Si(110), with one H on each top Si atom, etch step (*Si)(*SiH)SiCl2 + HCl(g) → (*SiH)SiCl3 + *SiH (HCl breaking the Si-Si back bond; once the site has reacted with 1 HCl), 1.25 nm² cell
functional: transition-state theory on HSE06-D3(BJ)//r2SCAN+rVV10
remark: r2SCAN+rVV10 missed its lab check on barriers
log₁₀[r(1 Torr, 25 °C)/s⁻¹] for reaction from the gas phase (r per free site): -23.2
log₁₀[r(1 Torr, 250 °C)/s⁻¹] for reaction from the gas phase (r per free site): -12.0
log₁₀[r(1 Torr, 600 °C)/s⁻¹] for reaction from the gas phase (r per free site): -5.9
log10 k (k in s⁻¹, reaction from the adsorbed state, 25 °C): -18.1
log10 k (k in s⁻¹, reaction from the adsorbed state, 250 °C): -5.3
log10 k (k in s⁻¹, reaction from the adsorbed state, 600 °C): 1.5

otherwise hydrogen-covered silicon (001)-(2×1) surface with SB steps in the rebonded configuration, reaction Ge2H6(g) → GeH3* + GeH3* (dissociative adsorption) at two neighbouring rebonded atoms at a step's foot (bare Ge and bare Ge), surface cell area 4.73 nm²
functional: transition-state theory on RPBE//r2SCAN+rVV10
remark: r2SCAN+rVV10 missed its lab check on barriers
log10 of the gas-surface reaction rate in s⁻¹ per free site at a reactant gas pressure of 1 Torr and 400 °C: -4.1
log10 of the gas-surface reaction rate in s⁻¹ per free site at a reactant gas pressure of 1 Torr and 600 °C: -2.8
log10 of the gas-surface reaction rate in s⁻¹ per free site at a reactant gas pressure of 1 Torr and 800 °C: -1.9
log10 of the gas-surface reaction rate in s⁻¹ per free site at a reactant gas pressure of 1 Torr and 1000 °C: -1.3

clean, OH-free siloxane surface of α-quartz SiO₂(0001), reaction BCl3 → BCl2* + Cl* (dissociative adsorption), 1.44 nm² surface cell
functional: transition-state theory on rev-vdW-DF2//r2SCAN+rVV10
remark: r2SCAN+rVV10 missed its lab check on barriers; may be largely strain
log10 of the pseudo-first-order rate constant (s⁻¹) for reaction of a free site with the gas at 1 Torr and 100 °C: -41.5
log10 of the pseudo-first-order rate constant (s⁻¹) for reaction of a free site with the gas at 1 Torr and 200 °C: -32.6
log10 of the pseudo-first-order rate constant (s⁻¹) for reaction of a free site with the gas at 1 Torr and 300 °C: -26.7
log10 of the pseudo-first-order rate constant (s⁻¹) for reaction of a free site with the gas at 1 Torr and 400 °C: -22.5
base-10 logarithm of the forward reaction rate constant (s⁻¹) from the adsorbed complex at 100 °C: -34.4
base-10 logarithm of the forward reaction rate constant (s⁻¹) from the adsorbed complex at 200 °C: -24.7